Calculated properties

Crystal; Space group; Case; Functional; Remark; Result
interstitial H in the subsurface of Si-terminated C54-TiSi₂(111); -; axes a < b < c, the most weakly bound atom of an adsorbed layer of 10.3 H atoms/nm² (7 per cell), with the others left on the surface, most stable site up to 2.15 Å deep; BEEF-vdW on rescaled rev-vdW-DF2 geometries; "the same calculation in rev-vdW-DF2 missed its lab check on pure metals; the clean surface is partly reconstructed; the layer reconstructs the surface, and other reconstructions may be lower"; energy relative to H on the surface 0.70 eV
a-HfF₄; -; reaction Hf(hfac)* + F* + Hhfac(g) → Hf(hfac)2* + HF(g) at a top Hf atom (originally bonded to 6 F), simulation cell with a 1.39 nm² cross-section parallel to the surface; HSE06-D3(BJ)//r²SCAN+rVV10; "not checked against measurements; a state may be metastable; one site of one small amorphous model"; reaction energy of the ligand's uptake 0.04 eV
amorphous In-Ga-Zn oxide (In:Ga:Zn = 10:1:1); -; "O atom (bonded to 3 In and 1 Zn; 3.55 Å from the defect) at an O vacancy holding two H (charge +2; as one H on metal and a hydroxyl; the missing O was bonded to 2 In, 1 Ga and 1 Zn; nearest metals In at 2.1 Å, Zn at 2.2 Å, In at 2.2 Å, Ga at 2.4 Å and Ga at 3.7 Å)"; LAK on r²SCAN geometries; "such values missed their lab check; a learned potential made the glass"; quadrupole coupling C_Q of ¹⁷O 2.58 MHz
a-HfO₂ (6.7 OH/nm²); -; reaction O-H* + HfCp2Cl2 → O-Hf(C5H5)2Cl* + HCl (HfCp2Cl2 = dichlorobis(cyclopentadienyl)hafnium), cell footprint 1.19 nm²; r²SCAN+rVV10; one patch of a glass that a learned potential made; length of the new Hf-O bond in the product 1.93 Å
anatase TiO₂ co-doped with 2 Sb on Ti and 2 N on O sites per 8 formula units; -; lowest-energy ordering sampled, stress-free Pm structure; DFT (PBEsol); not checked against measurements; "lowest zone-center optical phonon (24-atom cell, no LO-TO splitting) 23 cm-1; highest zone-center optical phonon (24-atom cell, no LO-TO splitting) 896 cm-1"
ordered Hf₀.₅Zr₀.₅O₂; Pc; H interstitial (Hᵢ), polar o-phase, (001) planes stacked Hf/Zr/Hf/Zr, q = +1; r2SCAN meta-GGA; such values missed their lab check; "initial-state O 1s binding-energy shift from the perfect crystal (one atom 3.3 Å from the defect's centre) 0.15 eV; initial-state O 1s binding-energy shift from the perfect crystal (one atom 3.7 Å from the defect's centre) 0.23 eV; initial-state O 1s binding-energy shift from the perfect crystal (one atom 4.0 Å from the defect's centre) 0.27 eV; initial-state O 1s binding-energy shift from the perfect crystal (one atom 4.2 Å from the defect's centre, the lower in value of 2 sorts there) 0.21 eV; initial-state O 1s binding-energy shift from the perfect crystal (one atom 4.2 Å from the defect's centre, the higher in value of 2 sorts there) 0.29 eV; initial-state O 1s binding-energy shift from the perfect crystal (one atom 4.5 Å from the defect's centre) 0.24 eV"
wurtzite AlN co-doped with Zn on 8.33% of cation sites and O on 8.33% of anion sites; -; zero stress, one Al₄₄Zn₄N₄₄O₄ special quasirandom structure (SQS); r2SCAN meta-GGA; the same calculation in r2SCAN+rVV10 missed its lab check; "optical permittivity perpendicular to c 4.17; optical permittivity along c 4.36"
wet-etch step in which aqueous HF₂⁻ cleaves the Ge-H bond of the Ge cluster model GeH(GeH₃)₂-H; -; direct reaction in 1 M etchant without forming an adduct, 6 extra explicit solvent waters; ωB97M-V/C-PCM//B3LYP-D4; this method missed its lab check; "Gibbs energy of the reactant complex relative to the separated reactants (25 °C) 39.4 kJ/mol; Gibbs energy of the transition state relative to the separated reactants (Ge-F forms, Ge-H breaks and H transfer, 25 °C) 143.6 kJ/mol; Gibbs energy of the product complex relative to the separated reactants (25 °C) 24.5 kJ/mol"
GaInZnO₄; R3m; Sn on the Ga site (Sn(Ga)), ordered host, defect charge +1, defect density 1E20/cm³, carrier scattering of phonons omitted, direction-averaged; PBEsol (partly with r²SCAN force constants) + T-matrix and Boltzmann transport; "the same calculation in r2SCAN missed its lab check on dopants that give free carriers; the defect's scattering is probably a little low; the real, disordered material conducts heat much less well"; lattice thermal conductivity at 300 K (with only the defect's force-constant change) 22.6 W/(m K)
fluorinated monoclinic ZrO2(001), with 7.5 bridging F per nm²; -; recoil ejection of O from the surface, kick along the outward normal to the O atom, which has 2 O-Zr bonds to the surface and lies 0.22 Å below the highest atom, 1.07 nm² cell at 0 K, one trajectory after a recoil of 10.43 eV; r²SCAN molecular dynamics; -; kinetic energy of the O along the normal (at 65.07 fs) 0.84 eV
C; Fd-3m; Hf on C's site, net spin 1 μB at charge +1 and 0 μB at charge 0; HISS + one-dimensional multiphonon theory with HSE06 coupling; "from an extrapolated curve; such values missed their lab check badly, and real capture can be far faster"; direct multiphonon capture cross-section at 300 K (hole capture at charge 0) 3.5e-16 cm²
gaseous As(SH)2⁻; -; singlet, anion of: bis(sulfanyl)arsenic; ωB97X-D3(BJ); -; "As-S distance (center to ligand) 2.265 Å; S-As-S angle 101 degrees"
CH(O)CHCHCHCH ring adsorbed on Mo(110); -; -; rev-vdW-DF2; -; "shortest bond from adsorbate O to surface Mo 2.11 Å; shortest bond from adsorbate C to surface Mo 2.15 Å; O-C bond length within the adsorbate 1.46 Å; longest C-C bond length within the adsorbate 1.54 Å"
ZrLiSe₂; P3̄m1; cell and coordinates from the r²SCAN meta-GGA; r²SCAN with spin–orbit coupling; the lattice has imaginary phonons at 295 K in one or more functionals; "product ρλ of resistivity and mean free path (constant mean free path, along a) 12.6 ×10⁻¹⁶ Ω m²; product ρλ of resistivity and mean free path (constant mean free path, along c) 91.7 ×10⁻¹⁶ Ω m²; product ρλ of resistivity and mean free path (constant mean free path, from the conductivity's mean over directions) 17.7 ×10⁻¹⁶ Ω m²"
L12 Zn₃Nb; -; cell and coordinates from the r²SCAN meta-GGA; r²SCAN + Boltzmann transport with a constant mean free path; "this method missed its lab check; the mean Hall coefficient's sign depends on the scattering that is assumed; the bands' parts of the mean Hall coefficient nearly cancel, so unequal scattering could change even its sign"; ordinary weak-field Hall coefficient at 295 K (negative if electron-like) 0.680 ×10⁻¹⁰ m³/C
clean AlN(10-10); -; reaction In (adatom) + Al (top layer) → In (top layer) + Al (adatom) (an adatom's exchange into the top layer), 1.23 nm² cell; rev-vdW-DF2//r²SCAN+rVV10; not checked against measurements; reaction energy 2.17 eV